Simulation summary

Crystal  System  Method  Interatomic distance d(Ga-S) [Å]
gaseous Ga(SH)⁻  doublet, anion of: (sulfanyl)gallium  ωB97X-D3(BJ)  2.391